Q: What does DFT-PBE give for the cesium platinum carbide Cs₂PtC₂ in P-3m1 (+4.5% [0001] uniaxial strain, lateral dimensions fixed) (remark: doubtful)?
A: The electron effective mass m* is 0.50 m_0.

Task: estimate the PET-OMAD-S (machine-learned potential) result for GaInSb₂N₄ in R3m.
Answer: elastic stiffness constant C44 48.67 GPa

Task: estimate the DFT (LDA) result for TaMoS2Te2 in P-6m2.
Answer: cell volume per atom 20 Å^3/atom

Task: estimate the MACE-MPA-0 (machine-learned potential) result for W₅HfCN₅ in P3m1.
Answer: lowest zone-center optical phonon frequency (negative if imaginary) 54.54 cm⁻¹